1. MgRuSi [Fdd2]: r²SCAN calculated density 6.11 g/cm^3, decomposition energy (negative if stable) 185 meV/atom, E$_{coh}$ per atom 4.56 eV per atom
2. CoPtP [Pmn2$_1$]: r²SCAN calculated density 12.17 g/cm^3, decomposition energy (negative if stable) 20 meV/atom, E$_{coh}$ per atom 5.05 eV per atom, DOS at the Fermi level 0.23 per eV per atom
3. NiPd2Te4 [P3m1]: vdW-DF-cx calculated density 8.56 g/cm^3, decomposition energy (negative if stable) 25 meV/atom, DOS at the Fermi level 0.53 per eV per atom
4. CsNaSc$_2$Ir$_{10}$Ge$_4$ [P4/mmm]: r²SCAN calculated density 12.27 g/cm^3, decomposition energy (negative if stable) 112 meV/atom, E$_{coh}$ per atom 5.79 eV per atom, DOS at the Fermi level 0.46 per eV per atom
5. Ra2BaLaPd4 [P21/m]: r²SCAN calculated density 7.83 g/cm^3, decomposition energy (negative if stable) 37 meV/atom, E$_{coh}$ per atom 3.75 eV per atom, DOS at the Fermi level 0.44 per eV per atom
6. Sc$_2$AsS [R$\bar{3}$m]: r²SCAN calculated density 4.27 g/cm^3, decomposition energy (negative if stable) 6 meV/atom, E$_{coh}$ per atom 5.34 eV per atom, DOS at the Fermi level 0.37 per eV per atom
7. CuSO$_4$ [Pnma]: r²SCAN+U+rVV10 calculated density 3.98 g/cm^3, decomposition energy (negative if stable) -76 meV/atom [expt.: density 3.902 g/cm³ (chalcocyanite, synthetic, from X-ray cell)]
8. Mg$_2$VO$_3$ [P$\bar{3}$m1]: r²SCAN+U calculated density 4.28 g/cm^3, decomposition energy (negative if stable) -1 meV/atom